DFT results

GGA-PBE predicts that rutile vanadium dioxide (P42/mnm) has an average DOS within approximately ±0.4 eV of the Fermi level of 0.730 states/eV per atom.

LAK predicts that WC-type tungsten mononitride has an average DOS within approximately ±0.4 eV of the Fermi level of 0.505 states/eV per atom.

r²SCAN gives lautite (CuAsS) an average DOS within approximately ±0.4 eV of the Fermi level of 0.072 states/eV per atom.

GGA-PBEsol predicts that Sr_Ba in BaHfCCl (R3m) (x_Sr = 14.3%) has an average DOS within approximately ±0.4 eV of the Fermi level of 0.366 states/eV per atom.